Calculated properties

Si-O bond breaking by HF$_{2}$⁻ in the water-solvated Si(CH$_{3}$)$_{2}$(OH)-OH cluster model of a low-permittivity organosilicate, associative attack at 1 molar etchant, with 3 more water molecules included explicitly by ωB97M-V/SMD//B3LYP-D4 (remark: this method missed its lab check) -> electronic energy of the reactant complex relative to the separated reactants -47.8 kJ/mol, electronic energy of the first transition state relative to the separated reactants (Si-F forms and H transfer) 9.0 kJ/mol, electronic energy of the intermediate relative to the separated reactants (adduct) -24.6 kJ/mol, electronic energy of the second transition state relative to the separated reactants (Si-O breaks) -21.9 kJ/mol, electronic energy of the product complex relative to the separated reactants -57.3 kJ/mol